Calculated properties

When the gas-phase reaction GaMe2Cl + HF → GaMeFCl + CH4 is calculated with ωB97M-V//PBE0-D3(BJ) (remark: not checked against measurements; the barrier from the reactants' complex may be much higher), the enthalpy of activation at 298 K (one step, relative to separated reactants) is 36.1 kJ/mol, the one-step Gibbs free energy barrier at 298 K and 1 bar relative to the separated reactants is 77 kJ/mol, the one-step Gibbs free energy barrier at 500 K and 1 bar relative to the separated reactants is 105 kJ/mol and the one-step Gibbs free energy barrier at 700 K and 1 bar relative to the separated reactants is 133 kJ/mol.

When the gas-phase reaction Ta(OMe)5 + H2O → Ta(OH)(OMe)4 + MeOH is calculated with CCSD(T)//PBE0-D3(BJ) (remark: not checked against measurements; the saddle lies below the separated products; the reactants first form a complex; the barrier from the reactants' complex may be much higher), the enthalpy of activation at 298 K (one step, relative to separated reactants) is -20.7 kJ/mol.

We ran r2SCAN+rVV10//PBE0-D3(BJ) on the gas-phase reaction Al(CH3CH(CH2)CH3)Cl2 → Al(CH3)Cl2 + CH3CHCH2 (remark: the same calculation in ωB97M-V missed its lab check on main-group barriers) and found that its single-step activation enthalpy at 298 K is 125.3 kJ/mol.

When the gas-phase reaction Te(NHtBu)2 → Te(NH2)(NHtBu) + Me2C=CH2 is calculated with ωB97M(2)//PBE0-D3(BJ) (remark: not checked against measurements), the single-step enthalpy barrier at 298 K is 278.3 kJ/mol.

When the gas-phase reaction BH2(CF3) → BH + CHF3 is calculated with ωB97M(2)//PBE0-D3(BJ) (remark: not checked against measurements), the single-step enthalpy barrier at 298 K is 412.0 kJ/mol.

We ran CCSD(T)//ωB97X-D3(BJ) on the homogeneous gas reaction SiHCl3 + CH3 → SiCl3 + CH4 (abstraction route) (remark: the same calculation in ωB97M-V missed its lab check on activation energies) and found that its 298 K activation enthalpy for the doublet channel measured from the separated-reactant asymptote is 28.6 kJ/mol.

We ran ωB97M-V//PBE0-D3(BJ) on the gas-phase reaction Si2Cl6 + HF → Si(SiCl3)FCl2 + HCl (remark: not checked against measurements; the barrier from the reactants' complex may be much higher) and found that its enthalpy of activation at 298 K (one step, relative to separated reactants) is 97.4 kJ/mol, its one-step Gibbs free energy barrier at 298 K and 1 bar relative to the separated reactants is 137 kJ/mol, its one-step Gibbs free energy barrier at 500 K and 1 bar relative to the separated reactants is 164 kJ/mol and its one-step Gibbs free energy barrier at 700 K and 1 bar relative to the separated reactants is 191 kJ/mol.

We ran ωB97M-V//PBE0-D3(BJ) on the gas-phase reaction MoMe6 + H2O → MoMe5(OH) + CH4 (remark: not checked against measurements; the barrier from the reactants' complex may be much higher) and found that its enthalpy of activation at 298 K (one step, relative to separated reactants) is 51.7 kJ/mol, its one-step Gibbs free energy barrier at 298 K and 1 bar relative to the separated reactants is 101 kJ/mol, its one-step Gibbs free energy barrier at 500 K and 1 bar relative to the separated reactants is 133 kJ/mol and its one-step Gibbs free energy barrier at 700 K and 1 bar relative to the separated reactants is 166 kJ/mol.